DFT (PBEsol) predicts that intermetallic Mn₄Cu₃Al [Immm, No. 71] has a density of states N(E) averaged over approximately EF ± 0.2 eV of 0.835 states/eV per atom.